Calculated properties

With r2SCAN with HSE06 band edges, we obtain for As vacancy in chalcopyrite CdSiAs2 [I-42d] (in the growth that favours it most) a formation energy (charge -3, Fermi level at VBM) of 6.06 eV.
Calculations on the point defect $\mathrm{Va_{P}}$ in CdGaPS [R3m, No. 160] (Δμ at the growth limit of lowest defect ΔH$_{f}$) with r2SCAN with HSE06 band edges (remark: further charges may be stable) yield a formation energy (charge +3, Fermi level at VBM) of 0.20 eV, a formation energy (charge +2, Fermi level at VBM) of 1.05 eV, a formation energy (charge +1, Fermi level at VBM) of 1.29 eV, a formation energy (charge 0, Fermi level at VBM) of 2.52 eV, a formation energy (charge -1, Fermi level at VBM) of 3.91 eV and a formation energy (charge -2, Fermi level at VBM) of 5.77 eV.
Calculations on O on Sb's site in InAl2Sb3 [Cc] (site 4a at 0.13 0.09 0.39, in the growth that favours it most) with r2SCAN+rVV10 with HSE06 band edges (remark: further charges may be stable) yield a formation energy (charge +1, Fermi level at VBM) of 2.61 eV, a formation energy (charge -1, Fermi level at VBM) of 3.37 eV, a formation energy (charge -2, Fermi level at VBM) of 4.88 eV and a formation energy (charge -3, Fermi level at VBM) of 6.36 eV.
Calculations on Mg on Dy's site in DyBi2O4I [P4/mmm] (in the growth that favours it most) with r2SCAN with HSE06 band edges yield a formation energy (charge +1, Fermi level at VBM) of 2.80 eV, a formation energy (charge 0, Fermi level at VBM) of 2.48 eV and a formation energy (charge -1, Fermi level at VBM) of 2.50 eV.